First-principles data

MS2 gives cubic Cd2Re2O7 [Fd-3m] a site-resolved spin magnetic moment of Re of 0.74 Bohr magnetons.